Computed values

ordered CdSe<sub>0.75</sub>S<sub>0.25</sub> in P-43m, cubic, (001) in-plane biaxial strain of +1%
functional: DFT-r2SCAN
theoretical band gap: 0.99 eV

Pd<sub>3</sub>Fe in Pm-3m, cubic, cell parameters taken from Ni<sub>3</sub>Fe
functional: EAM (force field)
Voigt–Reuss–Hill shear modulus: 97.71 GPa
aggregate Young's modulus Y (VRH): 275.2 GPa
elastic stiffness coefficient c<sub>11</sub>: 548.0 GPa
elastic stiffness coefficient c<sub>12</sub>: 477.2 GPa
elastic stiffness coefficient c<sub>44</sub>: 187.2 GPa
Voigt-Reuss-Hill Poisson ratio ν<sub>VRH</sub>: 0.408

Y<sub>2</sub>Mn<sub>2</sub>S<sub>7</sub> in Fd-3m, cubic, AFM stacking of FM (001) layers
functional: DFT-PBEsol
total magnetic moment per atom: 0.00 μB per atom

HfSi<sub>7</sub>C<sub>8</sub> in P3m1, trigonal
functional: GLLB-SC
average electron effective mass: 0.65 m_0

rock-salt lanthanum nitride in Fm-3m, cubic, under uniaxial strain of +2.4% in the [001] direction, other dimensions fixed
functional: r2SCAN+rVV10
energy difference ΔE with respect to the unstrained lattice: 6.931 meV per atom
uniaxial stress (tension positive): 4.865 GPa

ScGaBN<sub>3</sub> in P-3m1, trigonal
functional: DFT-r2SCAN
theoretical band gap: 0.90 eV

Sc2O2S in I4/mmm, on the lattice of Sc2O2Se
functional: LDA (VWN)
average electron effective mass: 4.89 m_0

Mg2ZnO3 in P-3m1, -1% biaxial strain in the (11-20) plane
functional: optB88-vdW
theoretical minimum direct band gap: 3.225 eV

AgCrSe<sub>2</sub> (silver chromium diselenide) in R3m, rhombohedral, (0001) in-plane biaxial strain of +0.5%
functional: CHGNet 0.3.0 (machine-learned potential)
frequency of the lowest Γ-point optical mode (negative values denote imaginary frequencies): -35.88 cm⁻¹

InGa5NAs5 in P3m1
functional: DFT-PBEsol
mean atomic volume: 21.6 Å³/atom

ZrPI, nanosheet
functional: DFT-r2SCAN
theoretical minimum direct band gap: 2.229 eV

NiPt<sub>6</sub>Si in P4/mmm, tetragonal
functional: DFT-PBE
remark: doubtful: it includes the strain energy of another functional's geometry
formation energy per atom: -0.16 eV/atom

Ca6SiGeO2 in Imm2
functional: DFT-PBE
mean atomic volume: 21.2 Å³/atom

ZrSi2 in Cmcm
functional: r2SCAN+rVV10
density of electronic states g(E) within roughly 0.2 eV on either side of the Fermi level: 0.207 states/eV per atom

Ni8GeSi7 in R3
functional: SevenNet-l3i5 (machine-learned potential)
Voigt–Reuss–Hill shear modulus: 28.86 GPa
aggregate Young's modulus Y (VRH): 82.04 GPa
elastic stiffness coefficient c<sub>11</sub>: 227.2 GPa
elastic stiffness coefficient c<sub>12</sub>: 152.6 GPa
elastic stiffness coefficient c<sub>13</sub>: 154.7 GPa
elastic stiffness coefficient c<sub>33</sub>: 190.0 GPa

Si5GeN8 in Pm, -1.2% uniaxial strain along [010]
functional: DFT (LDA)
theoretical minimum direct band gap: 4.350 eV